When AgCuF6 (space group P312) is calculated with r²SCAN, the optical reflectivity at a wavelength of 589 nm is 39.96 %, the real refractive index (589 nm) is 1.846, the 589 nm extinction coefficient is 2.049, the real refractive index (193 nm) is 0.784 and the 193 nm extinction coefficient is 0.190.
When WMn2Ge (space group P4/mmm) (+2.25% biaxial strain in the (001) plane, other dimensions held) is calculated with SCAN, the optical reflectivity at a wavelength of 589 nm is 63.80 %, the real refractive index (589 nm) is 4.660, the 589 nm extinction coefficient is 4.411, the real refractive index (193 nm) is 1.533 and the 193 nm extinction coefficient is 2.988.
When BaAgPTe4 (space group #82) is calculated with mBJ, the optical reflectivity at a wavelength of 589 nm is 23.75 %, the real refractive index (589 nm) is 2.846, the 589 nm extinction coefficient is 0.374, the real refractive index (193 nm) is 1.760 and the 193 nm extinction coefficient is 1.701.
We ran PBEsol on W3MoO12 (space group I4mm) (remark: doubtful: two programs disagree under PBEsol) and found that its optical reflectivity at a wavelength of 589 nm is 21.86 %, its real refractive index (589 nm) is 2.639 and its 193 nm extinction coefficient is 0.782.
When Rb2N2F (space group #12) (on the lattice of K2N2F) is calculated with r²SCAN, the optical reflectivity at a wavelength of 589 nm is 0.220 %, the real refractive index (589 nm) is 0.919, the 589 nm extinction coefficient is 0.039, the real refractive index (193 nm) is 1.576 and the 193 nm extinction coefficient is 0.067.
When Zr6GeSi (space group #187) is calculated with r²SCAN, the optical reflectivity at a wavelength of 589 nm is 54.93 %, the real refractive index (589 nm) is 3.334, the 589 nm extinction coefficient is 3.287, the real refractive index (193 nm) is 1.576 and the 193 nm extinction coefficient is 2.803.
We ran PBEsol on Sr2Mg2SiGe (space group Pmc21) and found that its optical reflectivity at a wavelength of 589 nm is 57.77 %, its 589 nm extinction coefficient is 3.588, its real refractive index (193 nm) is 0.720 and its 193 nm extinction coefficient is 1.728.
We ran r²SCAN on CuGeNS (space group #160) and found that its optical reflectivity at a wavelength of 589 nm is 43.39 %, its 589 nm extinction coefficient is 2.169 and its real refractive index (193 nm) is 1.638.
When uranium diantimonide (space group #129) is calculated with PBEsol, the optical reflectivity at a wavelength of 589 nm is 54.08 %, the real refractive index (589 nm) is 3.557, the 589 nm extinction coefficient is 3.196, the real refractive index (193 nm) is 1.290 and the 193 nm extinction coefficient is 2.759.
We ran PBEsol on SrCu3O4 (space group #223) (on the lattice of CaCu3O4) and found that its optical reflectivity at a wavelength of 589 nm is 21.13 %, its real refractive index (589 nm) is 1.660, its 589 nm extinction coefficient is 1.159, its real refractive index (193 nm) is 1.411 and its 193 nm extinction coefficient is 0.956.
We ran r²SCAN on In2B2Al3As7 (space group #160) and found that its optical reflectivity at a wavelength of 589 nm is 33.01 %, its real refractive index (589 nm) is 3.637, its 589 nm extinction coefficient is 0.462, its real refractive index (193 nm) is 1.384 and its 193 nm extinction coefficient is 2.702.
When Sc4In3N7 (space group #139) (at 12 GPa) is calculated with HSE06, the optical reflectivity at a wavelength of 589 nm is 24.26 %, the real refractive index (589 nm) is 2.941, the 589 nm extinction coefficient is 0.029, the real refractive index (193 nm) is 2.860 and the 193 nm extinction coefficient is 1.688.
We ran PBEsol on CoCrCl6 (space group #148) and found that its optical reflectivity at a wavelength of 589 nm is 27.61 %, its real refractive index (589 nm) is 2.513, its 589 nm extinction coefficient is 1.242, its real refractive index (193 nm) is 1.639 and its 193 nm extinction coefficient is 0.337.
When ScNiAl2 (space group #63) (+3.6% uniaxial strain along [100], other dimensions held) is calculated with r²SCAN, the optical reflectivity at a wavelength of 589 nm is 54.39 %, the real refractive index (589 nm) is 2.947, the 589 nm extinction coefficient is 3.204, the real refractive index (193 nm) is 1.207 and the 193 nm extinction coefficient is 2.440.
We ran r²SCAN on CuAg (space group #51) and found that its optical reflectivity at a wavelength of 589 nm is 75.37 %, its real refractive index (589 nm) is 0.942, its 589 nm extinction coefficient is 3.395 and its 193 nm extinction coefficient is 1.333.
We ran HSE06+BSE on SrCuSF (space group #129) (-3.6% uniaxial strain along [001], other dimensions held) and found that its optical reflectivity at a wavelength of 589 nm is 17.85 % and its real refractive index (589 nm) is 2.463.
We ran rev-vdW-DF2 on AsP3 (space group #160) (-2.25% biaxial strain in the (0001) plane) (remark: doubtful: it relaxed to a cell whose proportions differ from the given one's by over 8%) and found that its optical reflectivity at a wavelength of 589 nm is 36.41 %, its real refractive index (589 nm) is 3.904, its 589 nm extinction coefficient is 0.714, its real refractive index (193 nm) is 1.527 and its 193 nm extinction coefficient is 2.500.
We ran r²SCAN on Ir8Ni (space group #139) (+2% biaxial strain in the (110) plane, other dimensions held) and found that its optical reflectivity at a wavelength of 589 nm is 76.04 %, its real refractive index (589 nm) is 2.830, its 589 nm extinction coefficient is 5.708, its real refractive index (193 nm) is 0.884 and its 193 nm extinction coefficient is 1.895.
We ran PBEsol on GeMg4O5 (space group #139) (at 20 GPa) and found that its optical reflectivity at a wavelength of 589 nm is 13.76 %, its real refractive index (193 nm) is 2.355 and its 193 nm extinction coefficient is 0.529.
We ran MVS on Ti4TaGe5 (space group P4/mmm) and found that its optical reflectivity at a wavelength of 589 nm is 66.14 %, its real refractive index (589 nm) is 2.559, its 589 nm extinction coefficient is 4.191 and its 193 nm extinction coefficient is 2.687.
We ran PBEsol on Pb2MgSnS4 (space group #25) (on the lattice of Pb2CdSnS4) and found that its optical reflectivity at a wavelength of 589 nm is 45.63 %, its real refractive index (589 nm) is 4.455, its 589 nm extinction coefficient is 1.738, its real refractive index (193 nm) is 1.304 and its 193 nm extinction coefficient is 1.819.
When Rb3CrO4 (space group #121) is calculated with PBEsol, the optical reflectivity at a wavelength of 589 nm is 10.09 %, the real refractive index (589 nm) is 1.931, the 589 nm extinction coefficient is 0.013, the real refractive index (193 nm) is 1.918 and the 193 nm extinction coefficient is 1.079.
We ran r²SCAN on Ba3SrNi2Bi2O12 (space group #115) and found that its optical reflectivity at a wavelength of 589 nm is 45.44 %, its real refractive index (589 nm) is 1.397, its 589 nm extinction coefficient is 2.121, its real refractive index (193 nm) is 1.941 and its 193 nm extinction coefficient is 0.257.
When L12 Pd3Sn (space group #221) (+1.5% biaxial strain in the (111) plane) is calculated with r²SCAN, the optical reflectivity at a wavelength of 589 nm is 68.85 %, the real refractive index (589 nm) is 2.951, the 589 nm extinction coefficient is 4.721, the real refractive index (193 nm) is 1.395 and the 193 nm extinction coefficient is 1.743.